compound  system  functional  remark  result
the aqueous cleavage of the Si-N bond of Si(CH2SiH3)(OH)2-NHSiH3 (a cluster model of SiCN) by water  3 further explicit waters, in pure water, direct path with no adduct  ωB97M-V/SMD//B3LYP-D4  this method missed its lab check  electronic energy of the reactant complex relative to the isolated reactants -41.1 kJ mol⁻¹; electronic energy of the transition state relative to the separated reactants (Si-O forms, Si-N breaks and 3 H transfers) 37.6 kJ/mol; electronic energy change from the isolated reactants to the product complex -73.4 kJ mol⁻¹
isolated system of two neutral sodium atoms  lowest electronic state found, classical scattering by the repulsive part of the potential, by centre-of-mass energy  scalar-relativistic LDA  not checked against measurements  transport cross-section σtr at E = 100 eV 2.27 Å²; transport cross-section σtr at E = 300 eV 1.15 Å²; transport cross-section σtr at E = 1000 eV 0.465 Å²; transport cross-section σtr at E = 3000 eV 0.185 Å²
an O vacancy near the interface of HfO2/SiO2 on Si(001)  0.2 Å into the Si from interface 4, the lower (001) face of Si against SiO2, at a site bonded to 2 Si, Fermi level at the VBM of Si, against O2 molecules  HSE06  one site in one model; not checked against measurements  ΔHf (q = 0) 4.50 eV; ΔHf (q = -1) 7.14 eV; ΔHf (q = -2) 8.44 eV
gas-phase reaction GaMe2(NMe2) → GaHMe2 + MeN=CH2  -  transition-state theory on PBE0-D3(BJ)  not checked against measurements  common logarithm of the unimolecular rate coefficient in the high-pressure limit (s⁻¹), 200 °C -4.8; common logarithm of the unimolecular rate coefficient in the high-pressure limit (s⁻¹), 300 °C -1.6; common logarithm of the unimolecular rate coefficient in the high-pressure limit (s⁻¹), 400 °C 0.7
decomposition of chemisorbed or physisorbed AlHCl2 to surface-bound AlHCl and Cl on Al/Ir-terminated IrAl(110)  -  harmonic transition-state theory on rev-vdW-DF2  this method missed its lab check on barriers  log10 of the reactive sticking coefficient at 300 °C 0.0
gas-phase oxidative addition Mo(CH2CHCH2)Cp(CO) + HCl → MoH(CH2CHCH2)CpCl(CO)  -  transition-state theory with Eckart tunneling on PW6B95-D3(BJ)//ωB97X-D3(BJ)  the same calculation in ωB97M-V missed its lab check on rates; part of the path wasn't followed, so the barrier may be higher; overstated, as the saddle lies below the reactants; may be far slower at low pressure  log10 k_HPL at 100 °C (k in cm³/molecule/s) -9.4; log10 k_HPL at 200 °C (k in cm³/molecule/s) -9.4; log10 k_HPL at 300 °C (k in cm³/molecule/s) -9.5; log10 k_HPL at 400 °C (k in cm³/molecule/s) -9.8
Si(NH2)F2-NH2 + H3PO4 reaction in water (Si–N bond breaking, silicon nitride cluster model)  3 further explicit waters, etchant at 1 mol/L, associative path  ωB97M-V/C-PCM//B3LYP-D4  this method missed its lab check; the change with temperature is unreliable; ωB97M-V's Si-N barriers are far below those from measured etch rates  log10(k_Eyring/s⁻¹) per bond at 80 °C with 1 mol/L etchant 4.2; log10(k_Eyring/s⁻¹) per bond at 160 °C with 1 mol/L etchant 5.6
gas-phase dissociation HfF2(NMe2)2 → HfF(NMe2)2 + F  -  B2GP-PLYP-D3(BJ)//ωB97X-D3(BJ)  not checked against measurements  BDE(0 K) 6.97 eV
elementary step *SiClOC(CH3)(CHC(CH3)(O)) → *acac + *SiCl over RuSi(110) (CsCl-type, Ru/Si-terminated)  acac: acetylacetonate  RPBE//rev-vdW-DF2  not checked against measurements  reaction energy at infinite separation of the adsorbed species 0.29 eV
single Ni adatom supported on a MoS2 monolayer sheet  -  HSE06//r²SCAN+rVV10  the same calculation in r2SCAN+rVV10 missed its lab check on barriers  hopping barrier along the easiest diffusion direction 0.783 eV
gaseous ClCN  name: cyanogen chloride  ωB97X-D3(BJ)  -  energy of zero-point vibrations 0.246 eV
otherwise adsorbate-free GaN(10-10) surface  reaction OH* → O* + H* (decomposition of an adsorbed fragment; the group's H moves to a surface N atom that is three or more bonds from its site, and its O atom bonds to a surface Ga atom that is two bonds from its site) at two bonded surface atoms (Ga-OH and N-H), 1.32 nm² cell  transition-state theory on ωB97M-V//r²SCAN+rVV10  r2SCAN+rVV10 missed its lab check on barriers  log₁₀ of the first-order rate constant for barrier crossing at 700 °C, in s⁻¹ 4.0; log₁₀ of the first-order rate constant for barrier crossing at 900 °C, in s⁻¹ 5.4; log₁₀ of the first-order rate constant for barrier crossing at 1100 °C, in s⁻¹ 6.4